Simulation summary

* glassy InGaZnO$_4$, H atom (neighbours Zn at 1.65 Å (which has 3 O), In at 2.02 Å (5 O); nearest O at 2.51 and 2.53 Å; H at 1.91 Å) with the most spin in its sphere at an O vacancy holding two H (charge +1; as two H on metals; the missing O was bonded to 3 In and 1 Zn; nearest metals Zn at 1.7 Å, In at 2.3 Å, In at 2.3 Å, In at 2.5 Å and Zn at 3.0 Å): LAK on r2SCAN geometries (remark: a learned potential made the glass; the structure isn't a minimum in HSE06; this form is never the stable one in HSE06) isotropic hyperfine coupling a$_{iso}$(¹H) 643 MHz, A$_{min}$(¹H) (hyperfine principal value of smallest magnitude) 640 MHz, middle eigenvalue of the ¹H hyperfine matrix (ordered by magnitude) 642 MHz, strongest principal hyperfine coupling to the hydrogen-1 nucleus 647 MHz
* a-Ga-Zn-O (cation ratio Ga:Zn = 2:1), H atom (neighbours Zn at 1.77 Å (which has 4 O), Ga at 1.95 Å (4 O); nearest O at 2.10 and 2.25 Å) with the most spin in its sphere at an O vacancy holding two H (charge +1; as two H on metals; the missing O was bonded to 2 Ga and 2 Zn; nearest metals Ga at 2.2 Å, Zn at 2.4 Å, Ga at 2.4 Å, Zn at 2.6 Å and Ga at 3.6 Å): HSE06 on r2SCAN geometries (remark: a learned potential made the glass; this form is never the stable one in HSE06) isotropic hyperfine coupling a$_{iso}$(¹H) 936 MHz, A$_{min}$(¹H) (hyperfine principal value of smallest magnitude) 933 MHz, middle eigenvalue of the ¹H hyperfine matrix (ordered by magnitude) 937 MHz, strongest principal hyperfine coupling to the hydrogen-1 nucleus 940 MHz
* a-In-Zn-O (cation ratio In:Zn = 2:1), H atom (neighbours In at 1.81 Å (which has 4 O), In at 2.02 Å (3 O); nearest O at 2.45 and 2.69 Å) at an O vacancy holding one H (charge 0; as H on metal; the missing O was bonded to 3 In; nearest metals In at 1.7 Å, Zn at 2.4 Å, In at 2.5 Å, Zn at 2.5 Å and Zn at 3.2 Å): LAK on r2SCAN geometries (remark: not checked against measurements; a learned potential made the glass; the structure isn't a minimum in HSE06; it may ionize in a larger cell; this form is never the stable one in HSE06) isotropic hyperfine coupling a$_{iso}$(¹H) 174 MHz, A$_{min}$(¹H) (hyperfine principal value of smallest magnitude) 173 MHz, middle eigenvalue of the ¹H hyperfine matrix (ordered by magnitude) 174 MHz, strongest principal hyperfine coupling to the hydrogen-1 nucleus 177 MHz
* amorphous In-Ga-Zn-O (In:Ga:Zn = 1:1:2), H atom (neighbours Ga at 1.61 Å (which has 3 O), Ga at 1.79 Å (4 O); nearest O at 2.48 and 2.49 Å) at an O vacancy holding one H (charge 0; as H on metal; the missing O was bonded to 2 Ga and 1 Zn; nearest metals In at 1.9 Å, Zn at 2.2 Å, Ga at 2.7 Å, In at 3.0 Å and Ga at 3.1 Å): LAK on r2SCAN geometries (remark: not checked against measurements; a learned potential made the glass; it may ionize in a larger cell; this form is never the stable one in HSE06) isotropic hyperfine coupling a$_{iso}$(¹H) 4.2 MHz, A$_{min}$(¹H) (hyperfine principal value of smallest magnitude) 3.1 MHz, middle eigenvalue of the ¹H hyperfine matrix (ordered by magnitude) 3.3 MHz, strongest principal hyperfine coupling to the hydrogen-1 nucleus 6.1 MHz
* amorphous In-Ga-Zn oxide (In:Ga:Zn = 5:1:6), H that isn't a hydroxyl's at an O vacancy holding one H (charge 0; with one electron trapped on metals): LAK on r2SCAN geometries (remark: not checked against measurements; a learned potential made the glass; such forms are almost never the stable ones; most sites may ionize in a larger cell; some sites aren't minima in HSE06) A$_{iso}$(¹H) (avg. of 6 sites) 77 MHz, lowest ¹H A$_{iso}$ among 6 sites 8 MHz, highest ¹H isotropic hyperfine coupling A$_{iso}$ among 6 sites 297 MHz, 1σ dispersion in the isotropic part of the ¹H hyperfine tensor over 6 sites 110 MHz
* amorphous In-Ga-Zn-O (In:Ga:Zn = 3:1:2), H atom (neighbours In at 1.86 Å (which has 4 O), In at 2.01 Å (5 O); nearest O at 2.75 and 2.77 Å) at an O vacancy holding two H (charge +1; as two H on metals; the missing O was bonded to 2 In, 1 Ga and 1 Zn; nearest metals In at 2.1 Å, In at 2.1 Å, Ga at 2.3 Å, Zn at 2.8 Å and Ga at 3.3 Å): LAK on r2SCAN geometries (remark: a learned potential made the glass; this form is never the stable one in HSE06) isotropic hyperfine coupling a$_{iso}$(¹H) 2 MHz, A$_{min}$(¹H) (hyperfine principal value of smallest magnitude) 0.1 MHz, middle eigenvalue of the ¹H hyperfine matrix (ordered by magnitude) 0.6 MHz, strongest principal hyperfine coupling to the hydrogen-1 nucleus 5.4 MHz
* a-Ga-Zn-O (cation ratio Ga:Zn = 1:5), H atom (neighbours Zn at 1.60 Å (which has 3 O), Zn at 1.70 Å (3 O); nearest O at 2.72 and 2.73 Å) at an O vacancy holding one H (charge 0; as H on metal; the missing O was bonded to 4 Zn; nearest metals Zn at 1.7 Å, Zn at 2.1 Å, Zn at 2.2 Å, Zn at 2.7 Å and Ga at 3.2 Å): HSE06 on r2SCAN geometries (remark: not checked against measurements; a learned potential made the glass; it may ionize in a larger cell; this form is never the stable one in HSE06) isotropic hyperfine coupling a$_{iso}$(¹H) 53.3 MHz, A$_{min}$(¹H) (hyperfine principal value of smallest magnitude) 48.1 MHz, middle eigenvalue of the ¹H hyperfine matrix (ordered by magnitude) 48.4 MHz, strongest principal hyperfine coupling to the hydrogen-1 nucleus 63.4 MHz
* amorphous In-Ga-Zn-O (In:Ga:Zn = 1:2:1), H atom (neighbours Zn at 1.86 Å (which has 3 O), In at 2.09 Å (5 O); nearest O at 2.67 and 2.71 Å; H at 0.930 Å) at an O vacancy holding two H (charge +1; as H2; the missing O was bonded to 2 In, 1 Ga and 1 Zn; nearest metals Zn at 2.3 Å, In at 2.3 Å, In at 2.5 Å, Ga at 2.5 Å and In at 3.3 Å): r2SCAN (remark: not checked against measurements; a learned potential made the glass; this form is never the stable one in HSE06) isotropic hyperfine coupling a$_{iso}$(¹H) 223 MHz, A$_{min}$(¹H) (hyperfine principal value of smallest magnitude) 210 MHz, middle eigenvalue of the ¹H hyperfine matrix (ordered by magnitude) 215 MHz, strongest principal hyperfine coupling to the hydrogen-1 nucleus 244 MHz
* glassy Ga$_2$O$_3$, H atom (neighbours Ga at 1.54 Å (which has 3 O), Ga at 1.93 Å (4 O); nearest O at 2.38 and 2.50 Å) at an O vacancy holding one H (charge 0; as H on metal; the missing O was bonded to 3 Ga; nearest metals Ga at 1.4 Å, Ga at 1.8 Å, Ga at 2.6 Å, Ga at 3.4 Å and Ga at 3.5 Å): LAK on r2SCAN geometries (remark: not checked against measurements; a learned potential made the glass; this form is never the stable one in HSE06) isotropic hyperfine coupling a$_{iso}$(¹H) 2 MHz, A$_{min}$(¹H) (hyperfine principal value of smallest magnitude) 0.4 MHz, middle eigenvalue of the ¹H hyperfine matrix (ordered by magnitude) 0.9 MHz, strongest principal hyperfine coupling to the hydrogen-1 nucleus 4.8 MHz
* amorphous In-Ga-Zn oxide (In:Ga:Zn = 1:3:2), H atom (neighbours Zn at 1.85 Å (which has 4 O); nearest O at 2.33 and 2.50 Å) with the most spin in its sphere at interstitial H (charge 0; as H on metal; nearest metals Zn at 1.9 Å, Zn at 2.5 Å, Ga at 2.5 Å, Zn at 2.7 Å and Ga at 3.0 Å): r2SCAN (remark: a learned potential made the glass; the structure isn't a minimum in HSE06; this form is never the stable one in HSE06) isotropic hyperfine coupling a$_{iso}$(¹H) 1090 MHz, A$_{min}$(¹H) (hyperfine principal value of smallest magnitude) 1087 MHz, middle eigenvalue of the ¹H hyperfine matrix (ordered by magnitude) 1090 MHz, strongest principal hyperfine coupling to the hydrogen-1 nucleus 1093 MHz
* a-Ga-Zn-O (cation ratio Ga:Zn = 1:2), H atom (neighbours Zn at 1.61 Å (which has 3 O), Zn at 1.68 Å (3 O); nearest O at 2.61 and 2.89 Å) at an O vacancy holding one H (charge 0; as H on metal; the missing O was bonded to 1 Ga and 3 Zn; nearest metals Ga at 2.0 Å, Zn at 2.0 Å, Zn at 2.3 Å, Zn at 2.6 Å and Ga at 3.5 Å): LAK on r2SCAN geometries (remark: not checked against measurements; a learned potential made the glass; this form is never the stable one in HSE06) isotropic hyperfine coupling a$_{iso}$(¹H) 26 MHz, A$_{min}$(¹H) (hyperfine principal value of smallest magnitude) 20.2 MHz, middle eigenvalue of the ¹H hyperfine matrix (ordered by magnitude) 21.2 MHz, strongest principal hyperfine coupling to the hydrogen-1 nucleus 36.7 MHz